First-principles data

Calculations on the gas-phase dissociation VCpF⁺ → VF + Cp⁺ with ωB97M-V//ωB97X-D3(BJ) (remark: not checked against measurements; unsure, as CCSD(T) disagrees) yield a dissociation energy at 0 K of 5.61 eV.

With DD-PBE0 on HSE06 geometries, we obtain for O-site N neighboring Al-site Hf (N_O–Hf_Al) in corundum (Al2O3) (charge +1, spin 1/2, about C1 symmetry, nucleus: Al with 5 O at 1.81 to 2.04 Å and 1 N at 1.93 Å, 1.93 Å from the atom with the most spin) a net spin on the atom (in its Voronoi cell) of 0.000 electrons.

Calculations on Cu in an interstitial position neighboring Hf-site Ba (Cu_i–Ba_Hf) in monoclinic HfO2 (space group P2_1/c) (charge 0, spin 1/2, about C1 symmetry, nucleus: Hf with 7 O at 2.05 to 2.30 Å, 3.8 Å from the atom with the most spin) with HSE06 (remark: hardly checked against measurements for such a metal; the isotropic part lacks core polarization) yield an isotropic ¹⁷⁷Hf hyperfine coupling a of 5.33 MHz and an axial ¹⁷⁷Hf hyperfine coupling b (A∥ = a + 2b) of 0.99 MHz.

Calculations on Mg on Ge's site in α-quartz GeO2 (space group P3121) (charge +1, spin 3/2, about C2 symmetry, nucleus: O with 1 Ge at 1.82 Å and 1 Mg at 1.97 Å, with the most spin, mean of 2 alike) with r²SCAN on HSE06 geometries (remark: a lower, rearranged state exists; the ground state is unsure; in a test radical the isotropic part was over 25% off the all-electron value) yield an isotropic ¹⁷O hyperfine coupling a of -31.1 MHz and an axial ¹⁷O hyperfine coupling b (A∥ = a + 2b) of -41.8 MHz.

Calculations on CH3O adsorbed on Ir(111) precovered with 2.5 Me-amd per nm² (1.61 nm² cell, Me-amd: N,N'-dimethylacetamidinate) with RPBE//rev-vdW-DF2 (remark: the same calculation in rev-vdW-DF2 missed its lab check on clean surfaces) yield a formation energy (against CH4(g), H2O(g) and H2(g)) of 2.08 eV.

With HSE06, we obtain for Ga-site Fe neighboring O-site C (Fe_Ga–C_O) in monoclinic Ga2O3 (charge +1, spin 2, on the Ga site with 6 O at a mean 2.00 Å and the O site with 3 Ga at a mean 1.87 Å, about Cs symmetry, nucleus: Ga with 3 O at 1.83 to 1.90 Å and 1 C at 1.99 Å, 3.32 Å from the atom with the most spin, mean of 2 alike) (remark: may be spin-contaminated; the isotropic part lacks core polarization) a principal ⁶⁹Ga hyperfine value (smallest in size) of 7.99 MHz, a principal ⁶⁹Ga hyperfine value (middle in size) of 12.0 MHz and a principal ⁶⁹Ga hyperfine value (largest in size) of 14.9 MHz.

With DD-RSH-CAM, we obtain for Ni in an interstitial position (Ni_i) in YAG (Al5O12Y3) (remark: a lower state may be missing; less sure for a partly filled d or f shell; the carriers may be the host's own; a charge may not be stable; the host's gap may be too wide; this method missed its lab check) a transition level above valence band (+4/+3) of 0.64 eV and a transition level below conduction band (+4/+3) of 7.44 eV.

Calculations on an O atom (neighbours Ga at 1.82 Å (which has 4 O), Ga at 1.83 Å (4 O), Zn at 1.93 Å (4 O)) in amorphous gallium zinc oxide with an atomic Ga:Zn ratio of 1:1 (pristine, quenched model 5) with HSE06 ΔSCF on r²SCAN geometries (remark: not checked against measurements; a learned potential made the glass) yield a core-level O 1s binding-energy shift (relative to its element's mean in the defect-free film) of 0.26 eV.

With PBEsol on rescaled r²SCAN geometries, we obtain for one nitrogen atom introduced into the amorphous TaC structure (single-cell value without ZPE, topmost saddle of the optimal percolation path, neighbors Ta (1.91 Å), Ta (1.98 Å), Ta (2.00 Å)) (remark: not checked against measurements; a cell of the glass isn't fully settled; the settled glass's own saddles weren't calculated, which makes the barrier unsure; the chain of hops may not join up in DFT; for H in metallic glasses such barriers are mostly above the measured ones; a learned potential made the glass) an activation energy of permeation (per atom, from N2 gas) of 1.95 eV.

Calculations on a-Ir60Ta15N25 (quenched from the melt) with PBEsol (remark: its elements have begun to separate, so it may depend on the cell's size; a learned potential made the glass) yield a typical distance from Ta to the nearest Ta of 3.22 Å, a typical distance from Ta to the nearest N of 2.02 Å, a typical distance from Ta to the nearest Ir of 2.67 Å, a typical distance from N to the nearest N of 2.65 Å, a typical distance from N to the nearest Ir of 2.01 Å and a typical distance from Ir to the nearest Ir of 2.58 Å.

Calculations on Zn-site Na neighboring Zn-site Na (Na_Zn–Na_Zn) in zinc-blende SZn (space group F-43m) (charge 0, atom: Na with 4 S at 2.60 to 2.73 Å, part of the defect) with r2SCAN yield a Bader charge of Na (ground state) of 0.84 e.

Calculations on the gas-phase ligand exchange SiF4 + GeH4 → SiHF3 + GeH3F with ωB97X-D3(BJ) yield a Si-F distance (reacting bond in the first reactant) of 1.57 Å, a Si-F Mayer bond order (reacting bond in the first reactant) of 1.20, a Hirshfeld charge on the Si in the first reactant of 0.69 e, a Ge-H distance (reacting bond in the second reactant) of 1.53 Å, a Ge-H Mayer bond order (reacting bond in the second reactant) of 0.96 and a Hirshfeld charge on the Ge in the second reactant of 0.24 e.